{"compound": "HfC(100) [Fm-3m]/Hf2Si(001) [I4/mcm] stack", "method": "r2SCAN+rVV10", "work of separation W_sep [J m⁻²]": 3.63, "shortest distance across the interface [Å]": 2.30, "interfacial contact potential [eV]": -0.126}